{"formula": "Ni3Pt4Cu", "sg": "P4/mmm", "case": "+3% uniaxial strain along [001]", "xc": "DFT-LDA", "E(ε) − E(0) [meV atom⁻¹]": 5.534, "uniaxial stress σ (positive in tension) [GPa]": 4.926}
{"formula": "SnAg4SiS2Te4", "sg": "Cm", "case": "+2.4% uniaxial strain along [010]", "xc": "SevenNet-l3i5 (machine-learned potential)", "remark": "doubtful: it relaxed to a cell whose proportions differ from the given one's by over 8%", "E(ε) − E(0) [meV atom⁻¹]": 0.902, "uniaxial stress σ (positive in tension) [GPa]": 0.427}
{"formula": "Hg3ZnS2Te2", "sg": "P3m1", "case": "-1.2% biaxial strain in the (0001) plane", "xc": "r²SCAN", "E(ε) − E(0) [meV atom⁻¹]": 2.302, "mean in-plane stress σ_∥ (positive = tensile) [GPa]": -1.038}
{"formula": "PtSnS4", "sg": "P-4m2", "case": "+3% uniaxial strain along [001], other dimensions held", "xc": "r²SCAN", "E(ε) − E(0) [meV atom⁻¹]": 4.538, "uniaxial stress σ (positive in tension) [GPa]": 2.263}
{"formula": "NbTaAl2O8", "sg": "Cm", "case": "-3% biaxial strain in the (100) plane", "xc": "GGA-PBEsol", "E(ε) − E(0) [meV atom⁻¹]": 23.89, "mean in-plane stress σ_∥ (positive = tensile) [GPa]": -10.75}
{"formula": "high quartz (SiO2)", "case": "+1.6% uniaxial strain along [0001], other dimensions held", "xc": "GGA-PBEsol", "E(ε) − E(0) [meV atom⁻¹]": 2.136, "uniaxial stress σ (positive in tension) [GPa]": 3.099}
{"formula": "Ba2ZrS2Te2", "sg": "I4/mmm", "case": "-1.5% uniaxial strain along [001]", "xc": "GGA-PBEsol", "E(ε) − E(0) [meV atom⁻¹]": 1.875, "uniaxial stress σ (positive in tension) [GPa]": -1.294}
{"formula": "InSe", "sg": "C2/m", "case": "+2% uniaxial strain along [100]", "xc": "r²SCAN+D3(BJ)", "remark": "doubtful: it relaxed to a cell whose proportions differ from the given one's by over 8%", "E(ε) − E(0) [meV atom⁻¹]": 2.444, "uniaxial stress σ (positive in tension) [GPa]": 1.499}
{"formula": "MgGaF5", "sg": "C2/c", "case": "-3.6% biaxial strain in the (100) plane", "xc": "MACE-MPA-0 (machine-learned potential)", "E(ε) − E(0) [meV atom⁻¹]": 19.39, "mean in-plane stress σ_∥ (positive = tensile) [GPa]": -7.689}
{"formula": "Ge5C7", "sg": "Cm", "case": "-3.6% biaxial strain in the (001) plane, other dimensions held", "xc": "GGA-PBEsol", "remark": "doubtful", "E(ε) − E(0) [meV atom⁻¹]": 42.99}
{"formula": "La2Ba2O5", "sg": "P21/c", "case": "-0.75% biaxial strain in the (001) plane", "xc": "GGA-PBEsol", "E(ε) − E(0) [meV atom⁻¹]": 0.989, "mean in-plane stress σ_∥ (positive = tensile) [GPa]": -1.051}
{"formula": "AgCa2LiCl6", "sg": "R3", "case": "+2% biaxial strain in the (0001) plane, other dimensions held", "xc": "r²SCAN", "E(ε) − E(0) [meV atom⁻¹]": 3.886, "mean in-plane stress σ_∥ (positive = tensile) [GPa]": 1.357}
{"formula": "Cu2AgIr3", "sg": "P3m1", "case": "+1% biaxial strain in the (10-10) plane, other dimensions held", "xc": "MACE-MPA-0 (machine-learned potential)", "E(ε) − E(0) [meV atom⁻¹]": 3.958, "mean in-plane stress σ_∥ (positive = tensile) [GPa]": 4.289}
{"formula": "CuAg9", "sg": "P4/m", "case": "+3% biaxial strain in the (100) plane, other dimensions held", "xc": "GFN1-xTB (tight binding)", "E(ε) − E(0) [meV atom⁻¹]": 21.84, "mean in-plane stress σ_∥ (positive = tensile) [GPa]": 5.731}
{"formula": "IrSn2", "sg": "Fm-3m", "case": "-0.8% biaxial strain in the (001) plane", "xc": "PET-MAD-S 1.6 (machine-learned potential)", "E(ε) − E(0) [meV atom⁻¹]": 1.212, "mean in-plane stress σ_∥ (positive = tensile) [GPa]": -1.128}
{"formula": "Au3Ag3O4", "sg": "R-3m", "case": "+2.4% uniaxial strain along [0001]", "xc": "MACE-MPA-0 (machine-learned potential)", "E(ε) − E(0) [meV atom⁻¹]": 1.392, "uniaxial stress σ (positive in tension) [GPa]": 1.037}
{"formula": "Pb4Na2Rb2SbAs3", "sg": "Cm", "case": "-1% biaxial strain in the (001) plane", "xc": "GGA-PBEsol", "E(ε) − E(0) [meV atom⁻¹]": 0.907, "mean in-plane stress σ_∥ (positive = tensile) [GPa]": -0.453}
{"formula": "AlB2-type MoB2", "case": "+1% uniaxial strain along [1-100], other dimensions held", "xc": "PET-OMAD-S (machine-learned potential)", "E(ε) − E(0) [meV atom⁻¹]": 1.512, "uniaxial stress σ (positive in tension) [GPa]": 5.777}
{"formula": "ZrSnS2Se2", "sg": "P3m1", "case": "+1.2% biaxial strain in the (0001) plane", "xc": "PET-MAD-S 1.6+D3(BJ) (machine-learned potential)", "E(ε) − E(0) [meV atom⁻¹]": 3.418, "mean in-plane stress σ_∥ (positive = tensile) [GPa]": 1.781}
{"formula": "ordered HgSe0.8Te0.2", "sg": "R3m", "case": "-3% biaxial strain in the (0001) plane", "xc": "AM05", "E(ε) − E(0) [meV atom⁻¹]": 12.89, "mean in-plane stress σ_∥ (positive = tensile) [GPa]": -2.306}
{"formula": "Heusler Co2MnSi", "case": "+2.4% biaxial strain in the (001) plane, other dimensions held", "xc": "PET-OMat-S (machine-learned potential)", "E(ε) − E(0) [meV atom⁻¹]": 17.34, "mean in-plane stress σ_∥ (positive = tensile) [GPa]": 9.785}
{"formula": "CuAu-type IrNb", "case": "-2% uniaxial strain along [001]", "xc": "DFT-LDA", "remark": "doubtful", "E(ε) − E(0) [meV atom⁻¹]": 6.602}
{"formula": "InAu2Zr3", "sg": "P4/mmm", "case": "+2% uniaxial strain along [001]", "xc": "r²SCAN", "remark": "doubtful", "E(ε) − E(0) [meV atom⁻¹]": 2.492}
{"formula": "CsCl-type PdMn", "case": "-3% biaxial strain in the (111) plane, other dimensions held", "xc": "SevenNet-l3i5 (machine-learned potential)", "remark": "not the ground state", "E(ε) − E(0) [meV atom⁻¹]": 29.12, "mean in-plane stress σ_∥ (positive = tensile) [GPa]": -11.06}
{"formula": "AlIn2N2As", "sg": "P3m1", "case": "-1% biaxial strain in the (0001) plane", "xc": "PET-OMat-S (machine-learned potential)", "E(ε) − E(0) [meV atom⁻¹]": 1.445, "mean in-plane stress σ_∥ (positive = tensile) [GPa]": -1.304}
{"formula": "rhombohedral BN", "case": "+1.5% shear strain between [1-100] and [11-20]", "xc": "rVV10", "E(ε) − E(0) [meV atom⁻¹]": 2.167, "shear component of the stress tensor [GPa]": 5.135}
{"formula": "ScY3O6", "sg": "R3", "case": "+0.8% uniaxial strain along [0001]", "xc": "GGA-PBEsol", "E(ε) − E(0) [meV atom⁻¹]": 0.381, "uniaxial stress σ (positive in tension) [GPa]": 1.135}
{"formula": "BaGa2B2O7", "sg": "Cmcm", "case": "-3% biaxial strain in the (001) plane", "xc": "r²SCAN", "E(ε) − E(0) [meV atom⁻¹]": 16.73, "mean in-plane stress σ_∥ (positive = tensile) [GPa]": -7.175}
{"formula": "Pd4CaO8", "sg": "R-3m", "case": "+1.5% biaxial strain in the (0001) plane", "xc": "BEEF-vdW", "E(ε) − E(0) [meV atom⁻¹]": 4.236, "mean in-plane stress σ_∥ (positive = tensile) [GPa]": 2.982}
{"formula": "HgPtF6", "sg": "R-3", "case": "+1.6% uniaxial strain along [0001]", "xc": "GGA-PBEsol", "E(ε) − E(0) [meV atom⁻¹]": 0.272, "uniaxial stress σ (positive in tension) [GPa]": 0.415}
{"formula": "Hf3Ti3CoSeS", "sg": "P-6", "case": "+1.6% biaxial strain in the (0001) plane, other dimensions held", "xc": "PET-OMAD-S (machine-learned potential)", "E(ε) − E(0) [meV atom⁻¹]": 7.284, "mean in-plane stress σ_∥ (positive = tensile) [GPa]": 4.472}
{"formula": "β-HgS", "sg": "F-43m", "case": "+1.2% uniaxial strain along [110]", "xc": "Stillinger-Weber (force field)", "E(ε) − E(0) [meV atom⁻¹]": 0.758, "uniaxial stress σ (positive in tension) [GPa]": 0.807}